Computed values

According to WC, a (11-20) slab of Ca2NiCu in R3m, rhombohedral (4.0 Å thick film) has a mean density of states in a window of roughly ±0.2 eV centred on E_F of 0.704 states/eV per atom.
According to DFT-LDA, a (100) slab of Cd5S2Te3 in Imm2, orthorhombic (8.8 Å thick film) has a CBM depth below vacuum of 4.24 eV.
Experiment gives Y2C (R-3m) a band gap of 0 eV (metallic, no gap). At the HSE06 hybrid DFT level, Y2C (diyttrium carbide) in P-3m1, trigonal shows a calculated band-gap energy of 0.00 eV.
Experiment gives YCo5 (P6/mmm) an ordered moment of 1.74 μB (CaCu5 type, for Co, neutron diffraction). At the r2SCAN meta-GGA level, CaCu5-type YCo5 shows a mean density of states in a window of roughly ±0.4 eV centred on E_F of 1.042 states/eV per atom, a spin polarization near the Fermi level of -73.18 % and a highest spin magnetic moment among all atomic sites of 1.880 μB.
According to r2SCAN meta-GGA, a (010) slab of Cd4ZnSe2Te3 in Imm2, orthorhombic (6.6 Å thick film) has a surface energy per unit area of 0.33 J/m².
At the rev-vdW-DF2 level, Ba4TeSe3S4 in Cm, monoclinic shows an orientationally averaged effective hole mass (harmonic average) of 0.563 m_0 and a ΔE_mix vs. Cmcm BaSeS and Cmcm BaTeS of 2.582 meV/atom.
At the GGA-PBEsol level, a (100) slab of Y2Ni2Cu3 in C2/m, monoclinic (13.2 Å thick film) shows a surface energy per unit area of 1.25 J/m².
At the GGA-PBEsol level, a (010) slab of NaSO2Br in P21/m, monoclinic (11.0 Å thick film) shows a valence band maximum below the vacuum level of 6.21 eV.